First-principles data

Σ77 (8-23)[11-2] symmetric tilt grain boundary in fcc Al
functional: PBEsol + Landauer transport
remark: the same calculation in r2SCAN missed its lab check
specific resistance: 0.261 fΩ m²
mean electron reflectance: 28.3 %
area-normalised Landauer conductance, G/A: 1.084 ×10¹⁵ S/m²

the Σ87 (11 -7 2)[11-2] symmetric tilt grain boundary in bcc Ta
functional: LAK + Landauer transport
remark: the same calculation in r2SCAN missed its lab check; may depend on the cell's size
specific resistance: 0.821 fΩ m²
mean electron reflectance: 57.4 %
area-normalised Landauer conductance, G/A: 0.6996 ×10¹⁵ S/m²

hcp Ru(0001)–hcp Ru(0001) contact with a rock-salt TaC(001) interlayer 4 atomic layers thick, written from the bottom layer up, lattice-matched with 5:3:5 surface cells, strains up to 2.5%, close-packed rows misoriented by 14° at the lower interface and 14° at the upper
functional: r²SCAN + Landauer transport
remark: this method missed its lab check on sharp joins of pure metals; an idealized interface; a lower structure may exist
specific resistance: 1.71 fΩ m²
mean electron reflectance: 74.6 %
area-normalised Landauer conductance, G/A: 0.4358 ×10¹⁵ S/m²

(112̄3) TB in MoP (WC structure)
functional: LAK + Landauer transport
remark: the same calculation in r2SCAN missed its lab check on pure metals' clean boundaries
specific resistance: 1.72 fΩ m²
mean electron reflectance: 54.7 %
area-normalised Landauer conductance, G/A: 0.3188 ×10¹⁵ S/m²

Σ35 (513)[11-2] symmetric tilt grain boundary in fcc Au
functional: PBEsol + Landauer transport
remark: the same calculation in r2SCAN missed its lab check
specific resistance: 0.198 fΩ m²
mean electron reflectance: 15.0 %
area-normalised Landauer conductance, G/A: 0.7553 ×10¹⁵ S/m²

the bcc Mo(110) / about 10 Å of melt-quenched Ta2N / bcc Mo(110) junction, the lowest in energy of 3 small samples, listed from the bottom up, close-packed rows parallel
functional: r²SCAN + Landauer transport
remark: this method missed its lab check on sharp joins of pure metals; a learned potential made the glass; the film has reacted with the leads
specific resistance: 3.30 fΩ m²
mean electron reflectance: 79.3 %
area-normalised Landauer conductance, G/A: 0.2399 ×10¹⁵ S/m²

the fcc Rh(111) / Mo-terminated A15 Mo3Al(001) junction, listed from the bottom up, matched at 15:4 surface cells, strained by up to 2.1%, each crystal's close-packed rows turned from the last one's by 14°
functional: r²SCAN + Landauer transport
remark: this method missed its lab check on sharp joins of pure metals; an idealized interface; it has moments that may be an artifact
specific resistance: 1.79 fΩ m²
electron reflection coefficient R (mean), bottom Rh side incidence: 84.5 %
average reflection probability of electrons arriving from the overlying Mo₃Al: 37.2 %
area-normalised Landauer conductance, G/A: 0.3397 ×10¹⁵ S/m²

Σ43 (335)[1-10] symmetric tilt grain boundary in CsCl-type NiAl
functional: r²SCAN + Landauer transport
remark: this method missed its lab check on pure metals' clean boundaries; a lower structure may exist; may depend on the cell's size
specific resistance: 0.505 fΩ m²
mean electron reflectance: 34.8 %
area-normalised Landauer conductance, G/A: 0.6904 ×10¹⁵ S/m²

hcp Ru(0001) interlayer of 7 atomic planes between fcc Rh(111) leads, listed from the bottom up, strained by up to 0.4%, close-packed rows parallel, the two leads twinned
functional: r²SCAN + Landauer transport
remark: this method missed its lab check on sharp joins of pure metals; an idealized interface; it has moments that may be an artifact
specific resistance: 0.523 fΩ m²
mean electron reflectance: 53.6 %
area-normalised Landauer conductance, G/A: 1.024 ×10¹⁵ S/m²

Os-rich APB in CsCl-structure OsAl, boundary plane (2 1 0), APB vector 1/2[1 1̄ 1]
functional: LAK + Landauer transport
remark: the same calculation in r2SCAN missed its lab check on pure metals' clean boundaries
specific resistance: 1.91 fΩ m²
mean electron reflectance: 71.6 %
area-normalised Landauer conductance, G/A: 0.3748 ×10¹⁵ S/m²

[010]-tilt symmetric (201) grain boundary in WSi₂ (C11b structure)
functional: PBEsol+SOC + Landauer transport
remark: the same calculation in r2SCAN missed its lab check on pure metals' clean boundaries; a lower structure may exist; sensitive to the cell, as the crystal has few channels
specific resistance: 5.83 fΩ m²
mean electron reflectance: 44.9 %
area-normalised Landauer conductance, G/A: 0.07699 ×10¹⁵ S/m²

L12 Al3Sc(111) / Si-terminated fluorite CoSi2(111) junction, stack given from the bottom upwards, 3:7 matched surface cells, coherency strain up to 0.3%, azimuthal misorientation 11° between successive crystals' close-packed rows
functional: PBEsol + Landauer transport
remark: the same calculation in r2SCAN missed its lab check on sharp joins of pure metals; an idealized interface
specific resistance: 1.96 fΩ m²
average reflection probability for electrons incident from the lower Al₃Sc: 47.2 %
average reflection probability of electrons arriving from the overlying CoSi₂: 65.2 %
area-normalised Landauer conductance, G/A: 0.2872 ×10¹⁵ S/m²

CsCl-type RhAl(110) / F (8 atoms/nm²) / CsCl-type RhAl(110) stack, listed in order from bottom to top, close-packed rows aligned in plane
functional: PBEsol + Landauer transport
remark: the same calculation in r2SCAN missed its lab check on sharp joins of pure metals; an idealized interface; a lower structure may exist
specific resistance: 4.80 fΩ m²
mean electron reflectance: 66.9 %
area-normalised Landauer conductance, G/A: 0.1393 ×10¹⁵ S/m²

asymmetric 48.9° grain boundary (1 -4 0)/(-10 -2 7) (Σ51) in CsCl-type RuAl
functional: LAK + Landauer transport
remark: the same calculation in r2SCAN missed its lab check on pure metals' clean boundaries; without spin, though a magnetic state lies lower
specific resistance: 1.86 fΩ m²
1 − T̄ for electrons incident from the (1 4̄ 0) grain (T̄ = mean transmission probability): 70.2 %
1 − T̄ for electrons incident from the (1̄0 2̄ 7) grain (T̄ = mean transmission probability): 71.9 %
area-normalised Landauer conductance, G/A: 0.3819 ×10¹⁵ S/m²

the Mo-terminated A15 Mo3Al(001) / 8.2 Cl atoms per nm² / AlMo2-terminated A15 Mo3Al(001) junction, listed from the bottom up, close-packed rows parallel
functional: PBEsol + Landauer transport
remark: the same calculation in r2SCAN missed its lab check on sharp joins of pure metals; an idealized interface; a lower structure may exist
specific resistance: 3.35 fΩ m²
mean electron reflectance: 65.1 %
area-normalised Landauer conductance, G/A: 0.1940 ×10¹⁵ S/m²

fcc Ir bicrystal boundary of asymmetric tilt type, 25.9° about [111], plane pair (9̄ 16 7̄)/(1̄ 1 0)
functional: PBEsol + Landauer transport
remark: the same calculation in r2SCAN missed its lab check
specific resistance: 0.622 fΩ m²
1 − T̄ for electrons incident from the (9̄ 16 7̄) grain (T̄ = mean transmission probability): 55.1 %
1 − T̄ for electrons incident from the (1̄ 1 0) grain (T̄ = mean transmission probability): 56.1 %
area-normalised Landauer conductance, G/A: 0.8946 ×10¹⁵ S/m²

fcc Ir(111) / melt-quenched TiN (≈ 5 Å) / fcc Ir(111) trilayer, lowest in energy of 3 small cells sampled, bottom-to-top listing, close-packed rows in parallel, both electrodes aligned
functional: r²SCAN + Landauer transport
remark: this method missed its lab check on sharp joins of pure metals; a learned potential made the glass; the film has reacted with the leads
specific resistance: 3.44 fΩ m²
mean electron reflectance: 86.8 %
area-normalised Landauer conductance, G/A: 0.2522 ×10¹⁵ S/m²

[11̄0]-tilt symmetric (221) grain boundary in MoSi₂ (C11b structure)
functional: LAK + Landauer transport
remark: the same calculation in r2SCAN missed its lab check on pure metals' clean boundaries; sensitive to the cell, as the crystal has few channels
specific resistance: 27.4 fΩ m²
mean electron reflectance: 74.4 %
area-normalised Landauer conductance, G/A: 0.02716 ×10¹⁵ S/m²

Σ43 (761)[-111] symmetric tilt grain boundary in fcc Rh
functional: LAK + Landauer transport
remark: the same calculation in r2SCAN missed its lab check; a lower structure may exist; may depend on the cell's size
specific resistance: 0.269 fΩ m²
mean electron reflectance: 38.7 %
area-normalised Landauer conductance, G/A: 1.436 ×10¹⁵ S/m²

hcp Zr (314̄1) twin boundary
functional: PBEsol + Landauer transport
remark: the same calculation in r2SCAN missed its lab check; a lower structure may exist; may depend on the cell's size
specific resistance: 2.88 fΩ m²
mean electron reflectance: 59.8 %
area-normalised Landauer conductance, G/A: 0.2073 ×10¹⁵ S/m²

the Σ7 (321)[-111] symmetric tilt grain boundary in CsCl-type IrAl
functional: PBEsol+SOC + Landauer transport
remark: the same calculation in r2SCAN missed its lab check on pure metals' clean boundaries; may not be converged
specific resistance: 7.39 fΩ m²
mean electron reflectance: 69.9 %
area-normalised Landauer conductance, G/A: 0.09452 ×10¹⁵ S/m²

bcc Mo(110) / 1 atomic plane of rock-salt TiN(001) / bcc Mo(110) junction, written from the bottom layer up, lattice-matched with 7:5:7 surface cells, strains up to 2.6%, close-packed rows misoriented by 9° at the lower interface and 9° at the upper
functional: LAK + Landauer transport
remark: the same calculation in r2SCAN missed its lab check on sharp joins of pure metals; an idealized interface; a layer is distorted or partly rebuilt
specific resistance: 1.45 fΩ m²
mean electron reflectance: 62.9 %
area-normalised Landauer conductance, G/A: 0.4351 ×10¹⁵ S/m²

C54-TiSi₂(001)/S (6.8 nm⁻²)/C54-TiSi₂(001) junction, stacking order from bottom to top, parallel close-packed directions, axes chosen so that a < b < c
functional: r²SCAN + Landauer transport
remark: this method missed its lab check on sharp joins of pure metals; an idealized interface; a lower structure may exist
specific resistance: 2.56 fΩ m²
mean electron reflectance: 57.9 %
area-normalised Landauer conductance, G/A: 0.2266 ×10¹⁵ S/m²

asymmetric 27.8° grain boundary (2 -8 7)/(-10 4 1) (Σ13) in fluorite NiSi2
functional: LAK + Landauer transport
remark: the same calculation in r2SCAN missed its lab check on pure metals' clean boundaries
specific resistance: 4.64 fΩ m²
1 − T̄ for electrons incident from the (2 8̄ 7) grain (T̄ = mean transmission probability): 71.3 %
1 − T̄ for electrons incident from the (1̄0 4 1) grain (T̄ = mean transmission probability): 70.3 %
area-normalised Landauer conductance, G/A: 0.1527 ×10¹⁵ S/m²

fcc-Cu(111)/CsCl-structured RuSi(110) heterointerface, stack given from the bottom upwards, 20:9 matched surface cells, coherency strain up to 1.1%, azimuthal misorientation 14° between successive crystals' close-packed rows
functional: r²SCAN + Landauer transport
remark: this method missed its lab check on sharp joins of pure metals; an idealized interface
specific resistance: 3.56 fΩ m²
electron reflection coefficient R (mean), bottom Cu side incidence: 82.7 %
average reflection probability of electrons arriving from the overlying RuSi: 55.0 %
area-normalised Landauer conductance, G/A: 0.1932 ×10¹⁵ S/m²

Ir2Si-terminated MnP-type IrSi(101) / 7 atomic planes of Ta-terminated rock-salt TaN(111) / Ir2Si-terminated MnP-type IrSi(101) junction, bottom-to-top order, 4:12:4 commensurate interface supercell (surface cells per layer), max. strain 3.1%, layer-to-layer twist of close-packed rows 13°, then 13°, top and bottom electrodes aligned
functional: LAK + Landauer transport
remark: the same calculation in r2SCAN missed its lab check on sharp joins of pure metals; an idealized interface; a layer is distorted or partly rebuilt; a lower structure may exist
specific resistance: 10.4 fΩ m²
mean electron reflectance: 69.4 %
area-normalised Landauer conductance, G/A: 0.06651 ×10¹⁵ S/m²

fcc Cu bicrystal boundary of asymmetric tilt type, 49.1° about [111], plane pair (0 1 1̄)/(4̄ 5 1̄)
functional: PBEsol + Landauer transport
remark: the same calculation in r2SCAN missed its lab check; a form of nearly equal energy has another resistance
specific resistance: 0.197 fΩ m²
1 − T̄ for electrons incident from the (0 1 1̄) grain (T̄ = mean transmission probability): 19.0 %
1 − T̄ for electrons incident from the (4̄ 5 1̄) grain (T̄ = mean transmission probability): 18.4 %
area-normalised Landauer conductance, G/A: 0.9505 ×10¹⁵ S/m²

asymmetric 40.5° grain boundary (5 -14 3)/(-5 -13 6) (Σ23) in fcc Ag
functional: PBEsol + Landauer transport
remark: the same calculation in r2SCAN missed its lab check
specific resistance: 0.209 fΩ m²
1 − T̄ for electrons incident from the (5 1̄4 3) grain (T̄ = mean transmission probability): 15.6 %
1 − T̄ for electrons incident from the (5̄ 1̄3 6) grain (T̄ = mean transmission probability): 15.2 %
area-normalised Landauer conductance, G/A: 0.7367 ×10¹⁵ S/m²

the CsCl-type NiAl(110) / CsCl-type IrAl(110) junction, listed from the bottom up, strained by up to 2.3%, close-packed rows parallel
functional: PBEsol+SOC + Landauer transport
remark: the same calculation in r2SCAN missed its lab check on sharp joins of pure metals; an idealized interface
specific resistance: 4.61 fΩ m²
average reflection probability for electrons incident from the lower NiAl: 85.0 %
average reflection probability of electrons arriving from the overlying IrAl: 54.3 %
area-normalised Landauer conductance, G/A: 0.1511 ×10¹⁵ S/m²

a fault with a vector of about [0.32 -0.5 0.18], which began as the Al-rich antiphase boundary on (1 0 1) with displacement vector 1/2[1 -1 0] in L12 Al3Sc
functional: PBEsol + Landauer transport
remark: the same calculation in r2SCAN missed its lab check on pure metals' clean boundaries; it slid to another displacement vector as it relaxed
specific resistance: 0.753 fΩ m²
mean electron reflectance: 30.2 %
area-normalised Landauer conductance, G/A: 0.4012 ×10¹⁵ S/m²

MnP-type NiSi(010) / CsCl-type NiAl(110) junction, stack given from the bottom upwards, 3:8 matched surface cells, coherency strain up to 2.8%, azimuthal misorientation 6° between successive crystals' close-packed rows
functional: LAK + Landauer transport
remark: the same calculation in r2SCAN missed its lab check on sharp joins of pure metals; an idealized interface; a lower structure may exist
specific resistance: 1.36 fΩ m²
average reflection probability for electrons incident from the lower NiSi: 38.5 %
average reflection probability of electrons arriving from the overlying NiAl: 64.1 %
area-normalised Landauer conductance, G/A: 0.3762 ×10¹⁵ S/m²

the (50-52) twin boundary in WC-type TaN
functional: r²SCAN + Landauer transport
remark: this method missed its lab check on pure metals' clean boundaries; a lower structure may exist; sensitive to the cell, as the crystal has few channels
specific resistance: 167 fΩ m²
mean electron reflectance: 84.9 %
area-normalised Landauer conductance, G/A: 0.005093 ×10¹⁵ S/m²